Q: What does HSE06@PBE give for hexagonal Mo2SeTe3 [P-6m2] (under biaxial strain of -3% in the (0001) plane, other dimensions fixed)?
A: The calculated band-gap energy is 0.63 eV.

Task: estimate the HSE06@PBE result for hexagonal ZnMgO2 [P-6m2] (+0.8% [0001] uniaxial strain).
Answer: calculated band-gap energy 3.03 eV
Measurements on Mg0.5Zn0.5O (alloy) find a band gap of 4.5 eV (film, metastable solid solution).

Task: estimate the mBJ result for tetragonal Hg4MgS5 [I-4m2].
Answer: calculated band-gap energy 1.15 eV

Task: estimate the GW (G₀W₀@PBE) result for rock-salt PbTe [Fm-3m] (+1% uniaxial strain along [001]).
Answer: calculated band-gap energy 1.17 eV
In experiments on unstrained PbTe (rock salt, Fm-3m), the band gap is 0.31 eV (300 K).

Q: What does LDA give for In2BN3 [P63mc]?
A: The calculated band-gap energy is 0.46 eV.

Q: What does PBE give for monoclinic AlGa7As8 [Cm] (under biaxial strain of +2% in the (100) plane, other dimensions fixed) (remark: doubtful: the gap is so narrow that the bands may be crossed or inverted)?
A: The calculated band-gap energy is 0.04 eV.

Q: What does r2SCAN give for monoclinic Al3B5N4As4 [Cm]?
A: The calculated band-gap energy is 0.00 eV.

Q: What does r2SCAN0 give for La2Ti2O7 [Cmc21] (-2.25% biaxial strain in the (001) plane)?
A: The calculated band-gap energy is 5.87 eV.
Experimentally, unstrained La2Ti2O7 (P21) has an optical gap of 4.0 eV.

Task: estimate the PBE0@PBE result for rhombohedral AlInS3 [R3c] (under biaxial strain of +2% in the (0001) plane, other dimensions fixed).
Answer: calculated band-gap energy 2.96 eV

Q: What does HSE03 give for orthorhombic NbVO4 [Cmmm] (nonmagnetic calculation)?
A: The calculated band-gap energy is 0.00 eV.

Q: What does PBE0@PBE give for monoclinic AlMgSe2I [P2/m] (remark: doubtful: the k-points may have missed a band edge, or a crossing of bands)?
A: The calculated band-gap energy is 2.61 eV.

Q: What does r2SCAN give for h-BN-type MgO (under 12 GPa pressure)?
A: The calculated band-gap energy is 4.50 eV.
When MgO (magnesia, Fm-3m) at ambient pressure is measured, the band gap is 7.8 eV.

Q: What does LDA give for orthorhombic Ti2NbZrSi4 [Pmm2]?
A: The calculated band-gap energy is 0.00 eV.

Q: What does HSE06 give for monoclinic NbO2 [C2/m] (lattice parameters set to VO2 values)?
A: The calculated band-gap energy is 0.00 eV.
As measured, unstrained NbO2 (I41/a) has a band gap of 0.88 eV.

Task: estimate the HSE06@PBE result for β-Si3N4 [P63/m] (under 2.5 GPa pressure).
Answer: calculated band-gap energy 5.82 eV
In experiments on Si3N4 (amorphous) at ambient pressure, the band gap is 5.0 eV (298 K).

Q: What does HSE06 give for a sheet of GaSBr?
A: The calculated band-gap energy is 2.43 eV.

Task: estimate the PBE+D3(BJ) result for orthorhombic PbMg7Se6Te2 [Amm2] (+2.4% [001] uniaxial strain, lateral dimensions fixed).
Answer: calculated band-gap energy 1.99 eV

Task: estimate the HSE06@PBE result for LiBiO3 [R-3c].
Answer: calculated band-gap energy 1.52 eV
Measurements on LiBiO3 (Pccn) find an optical gap of 1.63 eV (diffuse reflectance).

Q: What does GW (G₀W₀@PBE) give for rhombohedral Sc3GaO6 [R3] (under biaxial strain of +1% in the (0001) plane, other dimensions fixed)?
A: The calculated band-gap energy is 6.30 eV.

Task: estimate the r2SCAN+D3(BJ) result for Sb2PI [P3m1] (at 3 GPa).
Answer: calculated band-gap energy 0.00 eV

Task: estimate the vdW-DF2 result for tetragonal ZnNi3Ru2 [P4/mmm] (lattice parameters set to Fe2Ni3Zn values).
Answer: calculated band-gap energy 0.00 eV

Task: estimate the vdW-DF-cx result for tetragonal TiHfN2 [P4/mmm].
Answer: calculated band-gap energy 0.00 eV

Task: estimate the PBE result for tetragonal ZnPb2N2 [I4/mmm].
Answer: calculated band-gap energy 0.00 eV

Task: estimate the PBE result for Au3As [Pm-3m].
Answer: calculated band-gap energy 0.00 eV

Task: estimate the r2SCAN result for rhombohedral SnCuO3 [R32].
Answer: calculated band-gap energy 0.00 eV

Task: estimate the r2SCAN result for D022 Al3Ti.
Answer: calculated band-gap energy 0.00 eV
Experiment gives Al3Ti (phase not stated) a band gap of 0 eV (metallic, no gap).

Q: What does B3PW91 give for monoclinic PbSnSSe [Pm] (-1.5% [010] uniaxial strain)?
A: The calculated band-gap energy is 1.44 eV.

Q: What does r2SCAN give for monoclinic MnCaO2 [C2/m] ((001)-plane biaxial strain: -2.4%)?
A: The calculated band-gap energy is 2.22 eV.

Q: What does PBE give for orthorhombic CrScH2 [Pmmm] (-1% [001] uniaxial strain)?
A: The calculated band-gap energy is 0.00 eV.

Task: estimate the LDA result for orthorhombic CdPbO2 [Pmma].
Answer: calculated band-gap energy 0.00 eV

Task: estimate the HSE06@PBE result for AlN [P63/mmc].
Answer: calculated band-gap energy 2.92 eV
When AlN (wurtzite, P63mc) is measured, the band gap is 6.1 eV (0 K).

Q: What does r2SCAN give for rhombohedral Nb2NaKO6 [R3m]?
A: The calculated band-gap energy is 2.95 eV.